a film of Pb (111) on Ga-terminated Ti2GaC (0001) was studied in r²SCAN+rVV10, where its interfacial cleavage energy equals 1.29 J m-2, its work of adhesion (capped at twice the metal surface energy) equals 0.931 J m-2, its contact angle equals 0 deg and its film–substrate separation equals 2.59 Å.
the Mn5Si3-type Y5Si3 (10-10)/B2 YAg (110) interface was studied in r²SCAN+rVV10, where its work of separation (WoS) equals 2.34 J m-2, its shortest interatomic distance across the interface equals 2.74 Å and its contact potential Vc equals -0.413 eV.